{"compound": "Ba₃Bi₂Te₂S₄", "space_group": "No. 166", "method": "r²SCAN+rVV10", "electron density of states mass [m_e]": 0.38, "effective density of conduction states at 300 K [per cm³]": 5.9e+18, "distance to the next conduction band [eV]": 0.22, "hole mass [m_e]": 1.2, "hole density of states mass [m_e]": 1.2, "effective density of valence states at 300 K [per cm³]": 3.4e+19}
{"compound": "Ac₃NpP₂N₈", "space_group": "No. 164", "method": "r2SCAN", "bulk modulus [GPa]": 152}
{"compound": "Sr8Sb5I", "space_group": "I-4", "method": "r²SCAN+rVV10 shifted to the HSE06 gap", "refractive index at 589 nm (across c)": 3.92, "refractive index at 589 nm (along c)": 4.01}
{"compound": "Sr2Ni3CuGe2", "space_group": "P3m1", "method": "r2SCAN", "bulk modulus [GPa]": 77}
{"compound": "SrIr₂Ga₅ intermetallic", "space_group": "No. 71", "method": "r2SCAN", "interband ε2 (0.5 eV)": 47, "interband ε2 (0.75 eV)": 43, "interband ε2 (1 eV)": 37, "interband ε2 (1.25 eV)": 24, "interband ε2 (1.5 eV)": 22, "interband ε2 (2 eV)": 17}
{"compound": "calcium gold telluride Ca₂AuTe", "space_group": "No. 63", "method": "r²SCAN+rVV10", "resistivity times mean free path along worst axis [×10⁻¹⁶ Ω m²]": 176}
{"compound": "strontium palladium arsenide Sr₂Pd₅As₂", "space_group": "No. 123", "method": "r2SCAN", "interband ε2 (0.5 eV)": 43, "interband ε2 (0.75 eV)": 25, "interband ε2 (1 eV)": 17, "interband ε2 (1.25 eV)": 9.9, "interband ε2 (1.5 eV)": 9.3, "interband ε2 (2 eV)": 10}
{"compound": "TaW₂ intermetallic", "space_group": "No. 139", "method": "r2SCAN", "mean interband ε2 from 800 to 2500 nm": 35}
{"compound": "La₂NiRhBi₄ intermetallic", "space_group": "No. 115", "method": "r²SCAN+rVV10", "states at the Fermi level [per eV per atom]": 0.73}
{"compound": "Ba₄Al₃Sn intermetallic", "space_group": "No. 25", "system": "Mössbauer hyperfine parameters of 119Sn", "method": "r2SCAN", "isomer shift against CaSnO3 or SnO2 (Sn) [mm/s]": 1.90, "quadrupole splitting (Sn) [mm/s]": -0.59, "field gradient Vzz (Sn) [×10²¹ V/m²]": 6.26, "field gradient's asymmetry (Sn)": 0.91}
{"compound": "lanthanum yttrium scandium telluride La₃Y₂ScTe₆", "space_group": "No. 12", "method": "r²SCAN+rVV10", "reflectance (450 nm) [%]": 13, "reflectance (550 nm) [%]": 18, "reflectance (633 nm) [%]": 33, "reflectance (650 nm) [%]": 35}
{"compound": "cesium thallium lead bromide CsTlPb₂Br₆", "space_group": "No. 146", "method": "r²SCAN+rVV10", "theoretical least direct gap with spin-orbit coupling [eV]": 1.48}
{"compound": "Bi6CrO12", "space_group": "R-3", "method": "r2SCAN", "hole mass (in the ab plane) [m_e]": 0.74, "hole mass (along c) [m_e]": 4.0}
{"compound": "CoCO3", "space_group": "Cmcm", "method": "r²SCAN+U", "shear modulus [GPa]": 43.6, "Young's modulus [GPa]": 117, "Poisson ratio": 0.34, "density [g/cm³]": 4.04, "hydrostatic bulk modulus [GPa]": 116, "universal anisotropy index": 2.2, "observed": "CoCO3 (R-3c): bulk modulus 125 GPa; CoCO3 (sphaerocobaltite, R-3c): density 4.13 g/cm³"}
{"compound": "Rb₂CdCr₂O₈·2H₂O", "space_group": "No. 2", "method": "r2SCAN", "mean Bader charge (Rb) [e]": 0.90, "mean Bader charge (Cd) [e]": 1.44, "mean Bader charge (Cr) [e]": 2.19, "mean Bader charge (O) [e]": -1.01, "mean Bader charge (H) [e]": 0.63}
{"compound": "calcium actinium copper sulfide Ca₂AcCuS₄", "space_group": "No. 63", "method": "r2SCAN", "nearest neighbours (Cu–S) [Å]": 2.33, "nearest neighbours (Ca–S) [Å]": 2.76, "nearest neighbours (Ac–S) [Å]": 3.01}
{"compound": "chromium cobalt boride Cr₉CoB₆", "space_group": "No. 87", "method": "r2SCAN", "mean Bader charge (Cr) [e]": 0.72, "mean Bader charge (Co) [e]": 0.01, "mean Bader charge (B) [e]": -1.08}
{"compound": "Cu₃TiCl₂F₆", "space_group": "No. 2", "method": "r²SCAN+U", "volume [Å³/atom]": 17.5}
{"compound": "Mg₆ZrBi intermetallic", "space_group": "No. 38", "method": "r2SCAN", "reflectance (450 nm) [%]": 63, "reflectance (550 nm) [%]": 61, "reflectance (633 nm) [%]": 64, "reflectance (650 nm) [%]": 64}
{"compound": "LaAuZn₁₁ intermetallic", "space_group": "No. 12", "method": "r2SCAN", "wavelength (dip in reflectance) [nm]": 670, "reflectance (dip in reflectance) [%]": 67}
{"compound": "rubidium neptunium oxide RbNpO₃", "space_group": "No. 221", "method": "r2SCAN", "magnetisation [T]": 0.29, "spin polarisation at Fermi level [%]": 100}
{"compound": "gallium vanadium molybdenum sulfide Ga₃V₈Mo₄S₂₄", "space_group": "No. 1", "method": "r2SCAN", "mean Bader basin volume (Ga) [Å³]": 12.5, "mean Bader basin volume (V) [Å³]": 9.1, "mean Bader basin volume (Mo) [Å³]": 13.1, "mean Bader basin volume (S) [Å³]": 22.0}
{"compound": "calcium iron nitride CaFeN₃", "space_group": "No. 51", "method": "r2SCAN", "volume [Å³/atom]": 13.8}
{"compound": "rubidium lithium bromide RbLi₂Br₃", "space_group": "No. 71", "method": "r²SCAN+rVV10", "nearest neighbours (Li–Br) [Å]": 2.54, "nearest neighbours (Rb–Br) [Å]": 3.50}
{"compound": "CaY₂Cu intermetallic", "space_group": "No. 123", "method": "r2SCAN", "unscreened plasma energy of free electrons [eV]": 2.92, "least unscreened plasma energy over polarisations [eV]": 2.78, "lowest plasmon [eV]": 11.25, "plasmonic quality −ε1/ε2 at 633 nm": 0.52, "sunlight absorbed by an opaque piece [%]": 41, "daylight through a 10 nm film [%]": 40}
{"compound": "CaAg₈Bi₃ intermetallic", "space_group": "No. 156", "method": "r2SCAN", "states at Fermi level with spin-orbit coupling [per eV per atom]": 0.28}
{"compound": "Sc5GeBi4", "space_group": "I4/m", "method": "r²SCAN+rVV10", "reflectance (450 nm) [%]": 46, "reflectance (550 nm) [%]": 43, "reflectance (633 nm) [%]": 42, "reflectance (650 nm) [%]": 42}
{"compound": "vanadium tin arsenide V₁₂Sn₃As", "space_group": "No. 47", "method": "r2SCAN", "field gradient Vzz (As) [×10²¹ V/m²]": -3.71, "field gradient's asymmetry (As)": 0.25, "quadrupole coupling size (As) [MHz]": 27.9, "highest NQR line (As) [MHz]": 14.1}
{"compound": "chromium vanadium selenide CrV₃Se₆", "space_group": "No. 146", "method": "r2SCAN", "mean Bader basin volume (Cr) [Å³]": 10.9, "mean Bader basin volume (V) [Å³]": 10.6, "mean Bader basin volume (Se) [Å³]": 26.4}
{"compound": "Y₄CCl₆", "space_group": "No. 55", "method": "r²SCAN+rVV10", "resistivity times mean free path along worst axis [×10⁻¹⁶ Ω m²]": 243}
{"compound": "Sc3FeRh4", "space_group": "P4/mmm", "method": "r2SCAN", "magnetic moment [μB/atom]": 0.00}
{"compound": "SrN₂ (strontium pernitride)", "space_group": "No. 15", "method": "r2SCAN", "elastic constant (C46) [GPa]": 25.5}